Simulation summary

We ran DFT (PBE) on LiCu3TiS4 (space group P-43m) and found that its E_form is -0.85 eV per atom. We ran HSE06+D3 on BaDy2CuO5 (space group Pnma) and found that its E_form is -2.96 eV per atom. We ran r2SCAN meta-GGA on AlV4S8 (space group F-43m, cubic) and found that its E_form is -1.21 eV per atom. When ZnMoO4 (zinc molybdate) (space group P-1, triclinic) is calculated with PBE+U, the E_form is -1.91 eV per atom. When it is measured, the formation enthalpy is -1139.7 kJ/mol.